First-principles data

With DFT-r2SCAN, we obtain for the W-Au compound WAu3 in #225 (remark: doubtful: the cell and its end members may not have kept one structure) an enthalpy of mixing ΔH_mix with respect to pure Im-3m tungsten and Im-3m gold of 579.7 meV per atom.